Simulation summary

When Ga₂ZnCuRh₄ (No. 107) is calculated with PET-MAD-S 1.6 (machine-learned potential), the bulk modulus is 187 GPa. When SnCa₄SiO₈ (No. 65) is calculated with GGA-PBEsol (remark: doubtful: two programs disagree under PBEsol), the computed Eg^dir is 3.598 eV. When Hg4AgAl3 (P4/mmm) is calculated with AM05, the density of electronic states g(E) within roughly 0.2 eV on either side of the Fermi level is 0.339 states/eV per atom. We ran SevenNet-0 (machine-learned potential) on PbMnSr (No. 129) (remark: not the ground state) and found that its bulk modulus is 28 GPa.